Calculated properties

a-InGaZnO₄ model prepared by cooling at 270 K/ps, In atom (bonded to 4 O; to 5 O without the defect; 1.77 Å from the defect) at an O vacancy holding one H (charge -1; as H on metal; the missing O was bonded to 1 In and 3 Zn; nearest metals In at 1.6 Å, In at 1.8 Å, Zn at 2.0 Å, Zn at 3.6 Å and In at 3.9 Å) | r²SCAN (remark: not checked against measurements; a learned potential made the glass; metals trap two of the electrons, and in HSE06 such forms are almost never as stable as charge +1; includes a lasting rearrangement of the glass; without the cell's charged background, about 0.2 eV higher per unit of positive charge; with the core hole its sign may differ) | initial-state chemical shift of the In 1s binding energy from its mean in the defect-free film: 0.83 eV | defect-induced initial-state shift in the In 1s binding energy of the same atom: 0.72 eV